Simulation summary

PBEsol gives PbSi5N8 (R-3m, rhombohedral) ((0001) in-plane biaxial strain of +3%) (remark: without LO-TO splitting) a top zone-centre optical mode of 810 cm⁻¹.
WC predicts that ZrCrN2 (P-6m2) (remark: not the ground state) has an atomic volume of 12 Å^3/atom.
PBEsol gives ZrTiSi4 (Amm2, orthorhombic) (P = 12 GPa) an atomic volume of 14 Å^3/atom.
MACE-MPA-0 (machine-learned potential) predicts that Al3PAs2 (P3m1, trigonal) (uniaxial strain ε = -2% along [11-20]) has an atomic volume of 22 Å^3/atom.